DFT results

compound, space group, theory, remark, energy relative to the C2/m order with 67% unlike pairs [meV/atom]
Zr2SnPtS8, "C2/c, #15", PBEsol0, doubtful: it includes the strain energy of another functional's geometry, -4.066